When a sheet of YTeBr (Pmmn) (2 layers) is calculated with rVV10, the cleavage energy E_cl is 0.3 J/m². When an atomically thin sheet of ordered In0.5Ga0.5Se0.5Te0.5 (P3m1, #156) (1L) is calculated with HSE06+D3, the cleavage energy E_cl is 0.2 J/m².